First-principles data

LDA on r²SCAN+rVV10 geometries predicts that a substrate-free ultrathin film of anatase-type TiO2 (parent space group I41/amd, (110) orientation, 12 cation layers) (with 3 H2O taken up on each face per 25 Å² cell) (remark: not checked against measurements; these methods wrongly put other TiO2 phases below rutile) has an E_rel (refs. bulk P42/mnm rutile and free H2O, 0 K) of -368.8 meV per cation and a parent-crystal energy referenced to the bulk P42/mnm rutile phase of -35.8 meV per cation.